First-principles data

GGA-PBE run on 2H-silicon carbide (No. 186), input structure: wurtzite (B4) finished: total-energy difference E − E_P3m1 = 3.24 meV per atom